Computed values

| formula | symmetry | case | method | remark | result |
|---|---|---|---|---|---|
| Ir3Pt | R-3m | (11-20) surface, 8.2 Å film | r2SCAN+rVV10 | - | D(E) averaged from about 0.2 eV below to about 0.2 eV above EF 1.180 states/eV per atom |
| (110) Au2AgZn surface | P4/mmm | 6.3 Å film | HSE06 | doubtful | D(E) averaged from about 0.2 eV below to about 0.2 eV above EF 0.218 states/eV per atom |
| (110) MgLa3Al2 surface | P4/mmm | 7.9 Å film | mBEEF | - | D(E) averaged from about 0.2 eV below to about 0.2 eV above EF 1.044 states/eV per atom |
| (010) Cu2GeTe3 surface | Imm2 | 12.6 Å film | r2SCAN+SOC | - | D(E) averaged from about 0.2 eV below to about 0.2 eV above EF 0.153 states/eV per atom |
| HfTaSe2Te2 | Cm | two-dimensional crystal, 2 layers | r2SCAN | - | D(E) averaged from about 0.2 eV below to about 0.2 eV above EF 0.454 states/eV per atom |
| (010) Sc5TiAs6 surface | C2/m | 11.4 Å film | r2SCAN | - | D(E) averaged from about 0.2 eV below to about 0.2 eV above EF 0.313 states/eV per atom |
| (11-20) V4N2PAs surface | P-6m2 | 4.5 Å film | PBEsol | - | D(E) averaged from about 0.2 eV below to about 0.2 eV above EF 0.756 states/eV per atom |
| (11-20) Mg2NiSi surface | P6_3/mmc | 6.1 Å film | r2SCAN | doubtful | D(E) averaged from about 0.2 eV below to about 0.2 eV above EF 0.394 states/eV per atom |
| CuIn2Sb2 | P21/c | (001) surface, 11.2 Å film | r2SCAN | - | D(E) averaged from about 0.2 eV below to about 0.2 eV above EF 0.340 states/eV per atom |
| CaMgLaAg | P4mm | - | HSE06 | - | D(E) averaged from about 0.2 eV below to about 0.2 eV above EF 0.671 states/eV per atom; average Fermi velocity 4.066 10⁵ m/s |
| (010) PtSeTe surface | P2_1/m | 9.8 Å film | mBEEF | - | D(E) averaged from about 0.2 eV below to about 0.2 eV above EF 0.357 states/eV per atom |
| Au4Cu4Ge | I4/mmm | (001) surface, 3.8 Å film | HSE06 | doubtful | D(E) averaged from about 0.2 eV below to about 0.2 eV above EF 0.416 states/eV per atom |
| UAl3 | Pm-3m | (111) surface, 9.7 Å film | LDA | not the ground state | D(E) averaged from about 0.2 eV below to about 0.2 eV above EF 1.896 states/eV per atom; degree of spin polarisation around EF 49.84 %; largest on-site spin moment 2.066 μ_B |
| (110) Fe8Zn surface | I4/mmm | 11.9 Å film | PBEsol | - | D(E) averaged from about 0.2 eV below to about 0.2 eV above EF 1.169 states/eV per atom; degree of spin polarisation around EF -22.62 %; largest on-site spin moment 2.599 μ_B |
| (10-11) MgNi2In4 surface | R-3m | 11.1 Å film | WC | - | D(E) averaged from about 0.2 eV below to about 0.2 eV above EF 0.557 states/eV per atom |
| MgVRu2 | P4/mmm | - | TM | - | D(E) averaged from about 0.2 eV below to about 0.2 eV above EF 0.703 states/eV per atom; average Fermi velocity 3.712 10⁵ m/s |